Simulation summary

compound, case, functional, remark, result
vacuum-separated HfO2 (001) slab containing 12 cation planes and constructed from the non-centrosymmetric orthorhombic structure (space group Pca2_1), "polar axis c, with 1 × (OH⁻ added on the positive face and H⁺ added on the negative face) per 26 Å² cell", r2SCAN+rVV10, not checked against measurements, ECN of cation layer 1 from the P+ surface 5.5; ECN of cation layer 2 from the P+ surface 6.8; ECN of cation layer 3 from the P+ surface 6.8; ECN of cation layer 4 from the P+ surface 6.8; ECN of cation layer 5 from the P+ surface 6.8; ECN of cation layer 6 from the P+ surface 6.8
a free-standing (110) film of 8 cation layers cut from polar orthorhombic (Pca21) ZrO2, "polar axis c, with 1 NH3 taken up on each face per 37 Å² cell", r2SCAN+rVV10, not checked against measurements, ECoN in cation layer 1 from the surface (mean of both sides) 5.9; ECoN in cation layer 2 from the surface (mean of both sides) 6.3; ECoN in cation layer 3 from the surface (mean of both sides) 6.8; ECoN in cation layer 4 from the surface (mean of both sides) 6.7
a free-standing (111) film of 5 cation layers cut from polar orthorhombic (Pca21) Hf0.5Zr0.5O2, "polar axis c, Hf and Zr in alternate planes, with 1 × (O replaced by 2 Cl) on each face per 45 Å² cell", r2SCAN+rVV10, not checked against measurements; it may have no barrier to the lower form; only metastable, ECN of cation layer 1 from the P+ surface 6.1; ECN of cation layer 2 from the P+ surface 6.5; ECN of cation layer 3 from the P+ surface 6.6; ECN of cation layer 4 from the P+ surface 6.4; ECN of cation layer 5 from the P+ surface 5.7